With PBEsol, harmonic, we obtain for AlAuHf (P-62m) (element: Au) a root-mean-square displacement of Au along one axis at 298 K by PBEsol of 0.071 Å. Calculations on HfAuGa (P63mc) (element: Au) with PBEsol, harmonic yield a root-mean-square displacement of Au along one axis at 298 K by PBEsol of 0.076 Å.